Calculated properties

Calculations on Sr4SbBr5 (100) (C2/m, no. 12) (9.2 Å film) with BEEF-vdW (remark: doubtful: it includes the strain energy of another functional's geometry) yield a surface energy per unit area of 0.19 J/m2.

With r2SCAN, we obtain for LaPdCd (10-10) (P-62m, no. 189) (13.2 Å film) a surface energy per unit area of 1.13 J/m2.

Calculations on B2 GdAl (110) (5.1 Å film) with PBEsol yield a surface energy per unit area of 1.12 J/m2.

With vdW-DF2, we obtain for Ta5Ru6Cu (001) (Immm, no. 71) (6.6 Å film) (remark: doubtful: it includes the strain energy of another functional's geometry) a surface energy per unit area of 1.93 J/m2.

Calculations on tetragonal cesium strontium chloride (100) (3.9 Å film) with HSE06 yield a surface energy per unit area of 0.24 J/m2.

With PBEsol, we obtain for MgPtPdAl (110) (F-43m, no. 216) (17.4 Å film) a surface energy per unit area of 1.30 J/m2.

Calculations on Sc2HfB6 (10-10) (P6/mmm, no. 191) (14.1 Å film) with HSE06 (remark: doubtful: it includes the strain energy of another functional's geometry) yield a surface energy per unit area of 3.31 J/m2.

With PBEsol, we obtain for MnFe2Co3 (010) (Cmmm, no. 65) (12.0 Å film) a surface energy per unit area of 2.63 J/m2.

Calculations on Cs2GeBr6 (111) (Fm-3m, no. 225) (12.3 Å film) with HISS+SOC (remark: doubtful: it includes the strain energy of another functional's geometry) yield a surface energy per unit area of 0.06 J/m2.

With HISS, we obtain for Ti3Ru2Pt (101) (P4/mmm, no. 123) (11.7 Å film) (remark: doubtful: it includes the strain energy of another functional's geometry) a surface energy per unit area of 2.68 J/m2.

With HSE06, we obtain for Ta5WRu4 (110) (P4/mmm, no. 123) (9.0 Å film) (remark: doubtful: it includes the strain energy of another functional's geometry) a surface energy per unit area of 2.39 J/m2.

Calculations on Mn4AuC2As (11-20) (P-6m2, no. 187) (7.4 Å film) with r2SCAN+rVV10 (remark: doubtful: it includes the strain energy of another functional's geometry) yield a surface energy per unit area of 1.79 J/m2.

Calculations on LaCu2GaGe (100) (P4/nmm, no. 129) (8.4 Å film) with PET-MAD-S 1.6 (machine-learned potential) yield a surface energy per unit area of 1.30 J/m2.

With HISS, we obtain for GdO2 (010) (C2/m, no. 12) (3.9 Å film) (remark: doubtful: it includes the strain energy of another functional's geometry) a surface energy per unit area of 1.21 J/m2.

Calculations on the (110) surface of CsNa2Bi (Fm-3m) (11.5 Å film) with r2SCAN (remark: doubtful: the cells may differ in a second way, such as a distortion that only some of them made, so their differences needn't come from the stated change) yield a surface energy per unit area of 0.11 J/m2.

Calculations on NiCu4Al2 (010) (Cm, no. 8) (3.6 Å film) with HSEsol (remark: doubtful: it includes the strain energy of another functional's geometry) yield a surface energy per unit area of 1.78 J/m2.

Calculations on MgSiPAs (010) (Cc, no. 9) (16.5 Å film) with HISS (remark: doubtful: it includes the strain energy of another functional's geometry) yield a surface energy per unit area of 0.88 J/m2.

With r2SCAN, we obtain for LaIrZn (001) (Pnma, no. 62) (12.3 Å film) a surface energy per unit area of 1.19 J/m2.

With r2SCAN, we obtain for ScCuSe2 (11-20) (P3m1, no. 156) (15.5 Å film) a surface energy per unit area of 0.59 J/m2.

Calculations on GaAlBi2 (11-20) (R3m, no. 160) (6.7 Å film) with PBEsol yield a surface energy per unit area of 0.45 J/m2.

With PBEsol, we obtain for Nb3Ni5Sb5 (100) (C2, no. 5) (4.6 Å film) a surface energy per unit area of 1.65 J/m2.

Calculations on UCuGe (11-20) (P-6m2, no. 187) (4.1 Å film) with r2SCAN (remark: doubtful) yield a surface energy per unit area of 1.45 J/m2.

Calculations on Pt3Ni2Al (010) (Cmmm, no. 65) (17.4 Å film) with PBEsol yield a surface energy per unit area of 2.25 J/m2.

With EAM (force field), we obtain for Ag4Al3 (11-20) (R3m, no. 160) (4.4 Å film) a surface energy per unit area of 1.15 J/m2.